ordered Cs₁.₅Rb₀.₅Se in P4̄m2, on the lattice of Cs3RbS2; r2SCAN+rVV10; calculated E_g (direct): 2.222 eV
ordered Ga₀.₈Al₀.₂P₀.₆As₀.₄ in Imm2; HSE06; calculated E_g (direct): 2.001 eV